Computed values

HgBr3 (space group C2) / PET-OMat-S (machine-learned potential) / B_0 2 GPa
trigonal Al5InP2As4 (space group P3m1), under uniaxial strain of -1% in the [1-100] direction / PET-OMAD-S (machine-learned potential) / strain-induced change in total energy 0.670 meV atom⁻¹ / uniaxial stress σ (positive in tension) -0.935 GPa
tetragonal PICl6 (space group P-421m) / r²SCAN+D3(BJ) / reflectance at 589 nm 12.21 % / refractive index at a wavelength of 589 nm 2.074 / optical extinction coefficient at a wavelength of 589 nm 0.000 / refractive index at a wavelength of 193 nm 1.677 / optical extinction coefficient at a wavelength of 193 nm 0.106
VMo2 (space group I4/mmm) / RPA@r²SCAN / E_form -0.11 eV/atom
trigonal RbAlSe2O8 (space group P-3m1), under 4 GPa pressure / mBJ / conduction-band effective mass 0.60 m_e
cubic Lu3InC (space group Pm-3m) / SCAN / E_form -0.72 eV/atom
Mo2Mn (space group I4/mmm), on the lattice of Nb2Mn / DFT (PBEsol) / calculated band-gap energy 0.00 eV
monoclinic HfSnS2Se2 (space group C2/m) / r²SCAN+rVV10 / B_0 32 GPa
Sc3CoIn2 (space group P4/mmm) / MACE-MPA-0 (machine-learned potential) / cell volume per atom 20.1 Å3/atom
tetragonal BaGaGeF (space group P4/nmm) / HSE06 hybrid DFT (remark: doubtful) / mean density of states in a window of roughly ±0.2 eV centred on E_F 0.073 states/eV per atom
cubic LiHfRhPb (space group F-43m) / revTPSS / cell volume per atom 16.8 Å3/atom
tetragonal LaPdIn2Si (space group I4mm), strained +5.4% in shear between [001] and [100] / SCAN / mean density of states in a window of roughly ±0.2 eV centred on E_F 0.283 states/eV per atom
Ti6RuCu (space group I4/mmm) / PET-MAD-S 1.6 (machine-learned potential) / E_form -0.23 eV/atom
cubic KPbF3 (space group Pm-3m) / PBEsol+D3 / conduction-band effective mass 0.74 m_e
trigonal KNiRhCl6 (space group P-31c) / HSE06 hybrid DFT / calculated band-gap energy 3.70 eV
tetragonal CaMoMnP2 (space group I-4m2) / DFT (PBEsol) / mean density of states in a window of roughly ±0.2 eV centred on E_F 0.655 states/eV per atom / spin polarisation of the electronic states near the Fermi level -4.38 % / largest on-site spin moment 2.300 Bohr magnetons
rhombohedral RbLaSe2 (space group R-3m) / sX-LDA / conduction-band effective mass 0.52 m_e
HfSnS4 (space group C2/m) / rev-vdW-DF2 / E_form -1.06 eV/atom
Cs4CdBi2Cl12 (space group R-3m) / r2SCAN meta-GGA / E_form -1.73 eV/atom
monoclinic Te2SeSO8 (space group Cm), under uniaxial strain of -1.6% in the [100] direction / HSE06 hybrid DFT / cell volume per atom 15.4 Å3/atom
monoclinic Y3ScGeBiSe2 (space group Pm), keeping the Y3ScGeBiTe2 lattice / HSE06 hybrid DFT / mean density of states in a window of roughly ±0.2 eV centred on E_F 0.287 states/eV per atom
rhombohedral Fe3RhSi4 (space group R3) / DFT (PBEsol) / B_0 224 GPa
trigonal Co2Ga2Sn (space group P-3m1) / SG4 / cell volume per atom 14.7 Å3/atom
orthorhombic LuInS3 (space group Cmc21) / optB88-vdW / calculated lowest direct bandgap 1.823 eV